Within DFT-PBEsol, orthorhombic N3PW (Amm2) is found to have a mean atomic volume of 13.3 Å3/atom. orthorhombic CoFe2NiPd2 (Amm2) was studied in EAM (force field), where its bulk modulus B equals 161 GPa. Within GFN1-xTB (tight binding), tetragonal Ge5Sn (I-4m2) is found to have a mean atomic volume of 25.5 Å3/atom. HfWMo2N4 (P3m1) (at 10 GPa) was studied in DFT-r2SCAN, where its ΔV/V_0 equals -2.736 %. monoclinic HfPtS4 (P2/m) was studied in PBE+D3(BJ), where its cell parameter a equals 5.634 Å, its lattice parameter b equals 3.590 Å, its lattice parameter c equals 5.862 Å, its crystal density equals 7.035 g/cc, its nearest-neighbor distance averaged over all atoms equals 2.441 Å and its angle β between the conventional lattice vectors a and c equals 92.29 degrees. rhombohedral Ga2In3P5 (R3m) (under biaxial strain of -4.5% in the (0001) plane) was studied in r²SCAN+D3(BJ), where its computed E_g equals 1.09 eV. trigonal MoS3SeW (P3m1) (uniaxial ε_[0001] = -4.5%, ε_⊥ = 0) was studied in HSE06@PBE, where its computed E_g equals 0.93 eV. orthorhombic O2Zr (Pca21) (under biaxial strain of +3% in the (100) plane) was studied in DFT-r2SCAN (remark: doubtful), where its m_e* equals 1.68 m0. TiGeO4 (F-43m) was studied in DFT-PBE, where its minimum optical phonon frequency ω_min at the Γ point (imaginary modes negative) equals -59.65 cm^-1 and its average electronic part of the relative permittivity equals 2.655. Within DFT-PBEsol, Ga3AsSb2 (P3m1) (+1.2% uniaxial strain along [1-100]) is found to have a ⟨ε_⊥⟩ of -0.296 %. Zr2Co2AsSb (R3m) was studied in PET-OMat-S (machine-learned potential), where its formation energy per atom equals -0.80 eV atom⁻¹. Within rSCAN, hexagonal MoN2Ti (P-6m2) (at 4 GPa) (remark: doubtful: the average over energy may be far from the value at the Fermi level itself, and can even change the other way) is found to have a D(E) averaged from about 0.2 eV below to about 0.2 eV above E_F of 0.553 states/eV per atom. Within DFT-r2SCAN, rhombohedral Fe2LaO6Ru (R3) is found to have a computed E_g of 0.00 eV. tetragonal Fe3Pd4Pt (I4/mmm) was studied in DFT-r2SCAN, where its D(E) averaged from about 0.2 eV below to about 0.2 eV above E_F equals 0.494 states/eV per atom, its spin polarization near the Fermi level equals -64.57 % and its largest atomic spin magnetic moment equals 3.390 Bohr magnetons. Within DFT-PBE, cinnabar-type HgTe (remark: doubtful) is found to have a m_e* of 0.48 m0. Experiment gives HgTe (F-43m) an electron mass of 0.031 m_e (conduction-band minimum at Gamma8). monoclinic IInTe (P21/c) was studied in PBE+D3(BJ), where its computed minimum direct band gap equals 1.048 eV. monoclinic Al5In3N8 (Pm) (same cell size and shape as Ga3Al5N8) was studied in DFT-PBEsol, where its nearest-neighbor distance averaged over all atoms equals 1.864 Å and its average In-site bond length (4 nearest neighbors) equals 2.039 Å. rhombohedral Mn2O6TiZr (R3) (under biaxial strain of -0.75% in the (0001) plane) was studied in revPBE, where its largest atomic spin magnetic moment equals 4.194 Bohr magnetons. orthorhombic NbRbS3 (Amm2) was studied in PBE0, where its computed E_g equals 1.36 eV. cubic CuNi7 (Fm-3m) was studied in DFT-PBEsol, where its net magnetization equals 0.48 Bohr magnetons per atom. Within DFT-PBE, tetragonal MoO6S (P4/mmm) is found to have a crystal density of 4.070 g/cc, a nearest-neighbor distance averaged over all atoms of 1.701 Å, a cell parameter a of 4.971 Å, a lattice parameter c of 3.698 Å and an average S-site bond length (6 nearest neighbors) of 1.692 Å. Within DFT-PBEsol, monoclinic AlBGa2N4 (Pm) (ε_biax = -3% in the (001) plane, all other strains zero) is found to have a nearest-neighbor distance averaged over all atoms of 1.719 Å, a shortest bond length from N to its first coordination sphere of 1.556 Å and a longest N–X distance (X = first-shell neighbor) of 1.900 Å. Within DFT-PBE, cristobalite-type BAsO4 (I-4) (+3% uniaxial strain along [110], other dimensions held) is found to have a computed E_g of 4.21 eV. MoO3 (Pm-3m) (on the lattice of ReO3) was studied in DFT-r2SCAN, where its computed E_g equals 0.20 eV. Experimentally, unstrained MoO3 (α, orthorhombic) has a band gap of 3.0 eV (bulk, approximate value). monoclinic AlIn2PSb2 (C2/m) (at 6 GPa) was studied in DFT-PBE, where its cell parameter a equals 5.984 Å, its lattice parameter b equals 5.672 Å, its lattice parameter c equals 16.50 Å, its crystal density equals 6.303 g/cc, its nearest-neighbor distance averaged over all atoms equals 2.625 Å and its shortest bond length from In to its first coordination sphere equals 2.691 Å. monoclinic Mg3O8Zn5 (Pm) (sheared by +2.25% between the [001] and [010] axes) was studied in PBEsol+D3, where its computed minimum direct band gap equals 1.670 eV. Within DFT-PBEsol, orthorhombic MgTe2Zn (Pmn21) is found to have a formation energy per atom of -0.59 eV atom⁻¹. Within DFT-PBE, Mo3Pd (Pm-3m) (on the lattice of Mo3Ni) is found to have a D(E) averaged from about 0.2 eV below to about 0.2 eV above E_F of 0.759 states/eV per atom. Within DFT-r2SCAN, orthorhombic Bi2Ru (Pnnm) (same cell size and shape as RuSb2) is found to have a D(E) averaged from about 0.2 eV below to about 0.2 eV above E_F of 0.095 states/eV per atom, a Hill shear modulus of 78.65 GPa, an E_Hill of 205.4 GPa, a Poisson's ratio (Voigt–Reuss–Hill average) of 0.306, a polycrystalline longitudinal sound velocity of 4.584 km s⁻¹ and a polycrystalline transverse sound velocity of 2.425 km s⁻¹. Within GW (G0W0@PBE), monoclinic GeO8SiSn2 (Pm) (under biaxial strain of +1.5% in the (001) plane) is found to have a computed E_g of 2.56 eV. Within DFT (LDA), tetragonal CoFe3NiPd (P4mm) is found to have a D(E) averaged from about 0.2 eV below to about 0.2 eV above E_F of 1.101 states/eV per atom, a spin polarization near the Fermi level of -64.92 % and a largest atomic spin magnetic moment of 2.695 Bohr magnetons. Within PBE+D3(BJ), trigonal AlBN2 (P-3m1) (at 1 GPa) is found to have a cell parameter a of 2.864 Å, a lattice parameter c of 13.28 Å, a crystal density of 2.316 g/cc, a nearest-neighbor distance averaged over all atoms of 1.654 Å, a shortest bond length from Al to its first coordination sphere of 1.654 Å and a longest Al–X distance (X = first-shell neighbor) of 1.654 Å.